When a Nb_W center in ordered W0.5Mo0.5O3 (Pm, #6) (substitution level 1/4) is calculated with rVV10, the cell length a is 3.856 Å, the unit-cell edge length b is 3.771 Å, the lattice constant c is 7.326 Å, the doped-site bond distance d_avg, averaged over the 5 nearest neighbours is 1.966 Å and the volumetric strain based on volume per atom is 0.524 %.
When Zn4Mg2S3Se3 (P3m1, #156) is calculated with r²SCAN, the cell length a is 3.961 Å and the lattice constant c is 19.59 Å.
We ran PBE+D3(BJ) on Sn3MgO4 (Pmm2, #25) and found that its cell length a is 3.798 Å, its unit-cell edge length b is 7.704 Å, its lattice constant c is 4.696 Å, its ρ is 5.372 g/cm^3, its average nearest-neighbor distance is 2.110 Å and its mean spacing of neighbouring layers is 4.696 Å.
We ran GGA-PBE on Ga substituting for Al (3-fold site) in Al2NP (P3m1) (1 in 18) and found that its cell length a is 3.494 Å, its lattice constant c is 5.799 Å, its doped-site bond distance d_avg, averaged over the 3 nearest neighbours is 2.174 Å and its volumetric strain based on volume per atom is 0.525 %.